According to r2SCAN, a WHf3C4(0 1 0) slab (C2/m, no. 12) (slab thickness = 4.8 Å) has an E_vac − EF of 3.7 eV.
According to HSE12s, an Ir5Ru4V4(1 0 1) slab (I4/m, no. 87) (slab thickness = 10.5 Å) has an E_vac − EF of 4.6 eV.